First-principles data

SiI$_3$ on the Si-terminated IrSi(011) surface (axes b < a < c) | rev-vdW-DF2 (remark: some starts fell apart, so it may be short-lived) | shortest I–Si bond length between adsorbate and surface: 2.71 Å | shortest Si–Ir bond length between adsorbate and surface: 2.29 Å | longest I-Si bond length in the adsorbate: 2.82 Å